r²SCAN molecular dynamics predicts that the recoil ejection of Mo from the surface of clean Mo(100) (kick 25° from the outward normal at a random open azimuth to the Mo atom, which has 9 Mo-Mo bonds to the surface and is outermost, 0.79 nm² cell at 0 K) (remark: this method missed its lab check on differences between elements' cohesive energies; a weaker kick sends it skimming sideways, and might free it in the end) has a threshold recoil energy of 8.47 eV and a threshold recoil energy / frozen-atom removal energy of 1.33. r²SCAN molecular dynamics gives the recoil ejection of Si(SiH)F2 from the surface of Si(111), with one H on each top Si atom, then modified (added HF: 1.7 per nm²) (kick along the outward normal to the group Si(SiH)F2 as a whole, which has 3 Si-Si bonds to the surface and whose Si lies 2.98 Å below the highest atom, 1.15 nm² cell at 0 K) (remark: this method missed its lab check on differences between elements' cohesive energies; a weaker kick already tears the group apart; the threshold for a recoil of one of its atoms alone could be quite different) a recoil ejection threshold for Si leaving as SiF2(SiH) of 24.3 eV and a threshold recoil energy / frozen-atom removal energy of 3.41.